DFT results

- 51R-carborundum, free carriers (electrons): HSE06 + SOC highest power factor normalised by the relaxation time at 300 K 7.9 ×10¹⁰ W/(m K² s), highest power factor normalised by the relaxation time at 600 K 28 ×10¹⁰ W/(m K² s), highest power factor normalised by the relaxation time at 900 K 55 ×10¹⁰ W/(m K² s)
- SrCaMgF6 (P-31c), holes: HSE06 + SOC (remark: The holes are so heavy that they may hop rather than move in bands, which the calculation assumes) highest power factor normalised by the relaxation time at 300 K 12 ×10¹⁰ W/(m K² s)
- δ-germanium disulphide, free carriers (electrons): r2SCAN + SOC highest power factor normalised by the relaxation time at 900 K 29 ×10¹⁰ W/(m K² s)
- antiperovskite Sm3TlC, free carriers (electrons): hybrid DFT (HSE06) highest power factor normalised by the relaxation time at 300 K 7.3 ×10¹⁰ W/(m K² s), highest power factor normalised by the relaxation time at 600 K 22 ×10¹⁰ W/(m K² s), highest power factor normalised by the relaxation time at 900 K 35 ×10¹⁰ W/(m K² s)
- Zn5Te4S (Imm2), electrons: r2SCAN + SOC maximum PF/τ at 900 K with a Seebeck coefficient of at least 100 μV/K in magnitude 19 ×10¹⁰ W/(m K² s)
- GeAs4Se7 (P-3m1), free carriers (electrons): HSE06 + SOC highest power factor normalised by the relaxation time at 300 K 19 ×10¹⁰ W/(m K² s), highest power factor normalised by the relaxation time at 600 K 42 ×10¹⁰ W/(m K² s), highest power factor normalised by the relaxation time at 900 K 60 ×10¹⁰ W/(m K² s)
- Pb3SnTe4 (Pm-3m), free carriers (electrons): HSE06 + SOC highest power factor normalised by the relaxation time at 300 K 4.8 ×10¹⁰ W/(m K² s), highest power factor normalised by the relaxation time at 600 K 19 ×10¹⁰ W/(m K² s), highest power factor normalised by the relaxation time at 900 K 45 ×10¹⁰ W/(m K² s)
- SbTe (P-3m1), hole carriers: HSE06 + SOC highest power factor normalised by the relaxation time at 300 K 5.1 ×10¹⁰ W/(m K² s), highest power factor normalised by the relaxation time at 600 K 7.8 ×10¹⁰ W/(m K² s)
- LaAuSb (P63/mmc), free carriers (electrons): r2SCAN + SOC (remark: The undoped crystal's own electrons and holes change the coefficient by 10 μV/K or more up to 10²⁰ per cm³ at 300 K, up to 10²⁰ at 600 K and up to 10²⁰ at 900 K, and the second set's often at heavier doping and lower temperature too. Those values, of which some even have their sign reversed, hang on the overlap, and on giving electrons and holes the same relaxation time. r2SCAN can close a real gap) highest power factor normalised by the relaxation time at 300 K 5.1 ×10¹⁰ W/(m K² s)
- 8H-zinc monosulfide, free carriers (electrons): HSE06 + SOC highest power factor normalised by the relaxation time at 900 K 8.8 ×10¹⁰ W/(m K² s)
- strontium hexaaluminate (SrAl12O19), free carriers (electrons): HSE06 + SOC highest power factor normalised by the relaxation time at 300 K 2.7 ×10¹⁰ W/(m K² s), highest power factor normalised by the relaxation time at 600 K 7.4 ×10¹⁰ W/(m K² s), highest power factor normalised by the relaxation time at 900 K 12 ×10¹⁰ W/(m K² s)
- Bi2Ge3S6 (C2/m), free carriers (electrons): r2SCAN + SOC (remark: The undoped crystal's own electrons and holes change the coefficient by 10 μV/K or more up to 10¹⁸ per cm³ at 300 K, up to 10¹⁹ at 600 K and up to 10²⁰ at 900 K, and the second set's often at heavier doping and lower temperature too. Those values hang on the gap, and on giving electrons and holes the same relaxation time. r2SCAN usually makes a gap too narrow. HSE06 gives these bands a gap of 0.38 eV) highest power factor normalised by the relaxation time at 300 K 4.1 ×10¹⁰ W/(m K² s), highest power factor normalised by the relaxation time at 600 K 9.1 ×10¹⁰ W/(m K² s), highest power factor normalised by the relaxation time at 900 K 16 ×10¹⁰ W/(m K² s)
- LiY3Si2O8F2 (C2/c), holes: HSE06 + SOC (remark: The holes are so heavy that they may hop rather than move in bands, which the calculation assumes) highest power factor normalised by the relaxation time at 300 K 9.3 ×10¹⁰ W/(m K² s), highest power factor normalised by the relaxation time at 600 K 11 ×10¹⁰ W/(m K² s), highest power factor normalised by the relaxation time at 900 K 13 ×10¹⁰ W/(m K² s)
- LaHfTaO6 (P-31c), free carriers (electrons): HSE06 + SOC highest power factor normalised by the relaxation time at 300 K 18 ×10¹⁰ W/(m K² s), highest power factor normalised by the relaxation time at 600 K 25 ×10¹⁰ W/(m K² s), highest power factor normalised by the relaxation time at 900 K 25 ×10¹⁰ W/(m K² s)
- Mo3Te2Se2S2 (P3m1), hole carriers: r2SCAN + SOC (remark: The undoped crystal's own electrons and holes change the coefficient by 10 μV/K or more up to 10²⁰ per cm³ at 300 K, up to 10²¹ at 600 K and up to 10²¹ at 900 K, and the second set's often at heavier doping and lower temperature too. Those values hang on the overlap, and on giving electrons and holes the same relaxation time. r2SCAN can close a real gap. HSE06 gives these bands no gap) highest power factor normalised by the relaxation time at 300 K 3.6 ×10¹⁰ W/(m K² s), highest power factor normalised by the relaxation time at 600 K 5.8 ×10¹⁰ W/(m K² s), highest power factor normalised by the relaxation time at 900 K 6.4 ×10¹⁰ W/(m K² s)
- K5La4Si4O16F (I-4), hole carriers: r2SCAN + SOC (remark: The holes are so heavy that they may hop rather than move in bands, which the calculation assumes) highest power factor normalised by the relaxation time at 300 K 7.2 ×10¹⁰ W/(m K² s), highest power factor normalised by the relaxation time at 600 K 9.2 ×10¹⁰ W/(m K² s), highest power factor normalised by the relaxation time at 900 K 11 ×10¹⁰ W/(m K² s)